DFT results

DFT-r2SCAN predicts that dissolved Fe in Pd2Si (P-62m) (rich limits set by the pure elements or spontaneous vacancies, ignoring other compounds) (remark: this method missed its lab check; this route is in doubt) has an equilibrium activation energy of diffusion by Pd vacancies, from its most stable site (Pd-rich) of 3.87 eV and an equilibrium activation energy of diffusion by Pd vacancies, from its most stable site (Si-rich) of 1.44 eV.